DFT results

Compound; Space group; System; experiment; Functional; Workfunction [eV]
AlB2-type ScB₂; -; (101̄1) surface, 10.7-Å-thick slab; ScB2 (P6/mmm): work function = 2.9 eV (Richardson constant 4.6 A/cm2K2); LDA; 4.01
orthorhombic AuSn₂Sb₂; No. 41; (100) surface, 13.1-Å-thick slab; -; PBE; 4.06
HfWO4; Cmmm; (010) surface, 10.4 Å film; -; PBEsol; 3.43
trigonal ZrTi₂N₃; No. 164; (101̄0) surface, 8.0-Å-thick slab; -; PBE; 4.00